{"formula": "Sr2CaO2I2", "sg": "C2/m", "xc": "DFT-PBEsol", "average Ca-site bond length (2 nearest neighbors) [Å]": 2.188}